substitutional O on N sites at the (10-11) twin boundary of WC-type TaN, one solute per 0.90 nm² of boundary area by r2SCAN (remark: not checked against measurements) -> free-surface minus interface segregation energy per solute atom (Rice-Wang, negative = embrittling), with the most stable site on either fracture surface -1.27 eV, ΔW_sep (solute at its lowest-energy fracture-surface site) -0.23 J m⁻², E(solute at its most stable site on either fracture surface) − E(solute substituted in bulk TaN) -1.94 eV
a-In-Zn-O (cation ratio In:Zn = 1:2), hydroxyl's O at an O vacancy holding two H (charge +2) by LAK ΔSCF on r2SCAN geometries (remark: a learned potential made the glass; without the cell's charged background, about 0.2 eV higher per unit of positive charge) -> average O 1s chemical shift from the mean oxygen binding energy in the defect-free film (7 sites) 1.61 eV, ΔBE(O 1s) relative to the O mean in the defect-free film (min of 7 sites) 1.00 eV, O 1s BE shift vs. the defect-free film's O mean (highest of 7 sites) 2.12 eV
reduced-density amorphous InGaZnO4 (ρ = 4.75 g cm⁻³), O atom (bonded to 2 In, 1 Ga and 1 Zn; 3.21 Å from the defect) at an O vacancy holding one H (charge +1; as H on metal; the missing O was bonded to 2 In and 1 Ga; nearest metals Ga at 1.7 Å, In at 2.2 Å, In at 2.3 Å, Ga at 3.0 Å and Zn at 3.1 Å) by r2SCAN (remark: such values missed their lab check; a learned potential made the glass) -> NQCC C_Q for ¹⁷O 4.45 MHz, electric-field-gradient (EFG) asymmetry η 0.17
NH2NH* fragmentation step giving NH2* + NH* on an Rh(100) slab by r2SCAN+rVV10//rev-vdW-DF2 (remark: the same calculation in rev-vdW-DF2 missed its lab check) -> E_a from the adsorbed reactant 0.62 eV
monoclinic hafnium(IV) oxide, nearest-neighbor S_O–Cu_i pair, minimum-energy configuration at every charge state by HSE06 (remark: the supercell may bias an open shell's anisotropy; not checked against measurements) -> rate of change of the formation energy with equibiaxial tensile strain in (001), charge +2, Fermi level at the top of the valence band -337 meV/%, strain derivative of the defect formation energy under uniaxial tension along [100], charge state +2, Fermi level at the VBM -46 meV/%
solid Co(C7H9N)2(hfac)2 (C7H9N has SMILES CCc1ccncc1), molecular crystal, space group P21/c, 2 formula units per primitive cell, an ordered model of a disordered crystal by rev-vdW-DF2 (remark: this method missed its lab check on differences between like compounds; this functional's sublimation energies depend on the pseudopotentials) -> electronic sublimation energy (no vibrational corrections) 165.5 kJ mol⁻¹, sublimation enthalpy at 298 K from the static energy with a −2RT correction 160.6 kJ mol⁻¹, rigid-molecule static sublimation energy (in-crystal molecular geometry) 181.9 kJ mol⁻¹, conformational energy change from the in-crystal to the relaxed gas-phase geometry -16.3 kJ mol⁻¹
a-Ga-Zn-O (cation ratio Ga:Zn = 1:2), O atom (bonded to 3 Ga; 2.77 Å from the defect) at an O vacancy holding one H (charge +1; as H on metal; the missing O was bonded to 1 Ga and 3 Zn; nearest metals Ga at 1.8 Å, Zn at 2.3 Å, Zn at 2.4 Å, Zn at 2.5 Å and Zn at 3.6 Å) by r2SCAN (remark: such values missed their lab check; a learned potential made the glass) -> NQCC C_Q for ¹⁷O 5.83 MHz, electric-field-gradient (EFG) asymmetry η 0.07
initially clean Nb(110) after adsorption of 26.1 F atoms per nm², removal of one surface atom as NbF5(g), 0.92 nm² slab cell by r2SCAN+rVV10 (remark: not checked against measurements; a rebuilt layer, which a real surface needn't reach; an upper bound) -> removal energy at the easiest site found, with any ligands taken from the surface 1.18 eV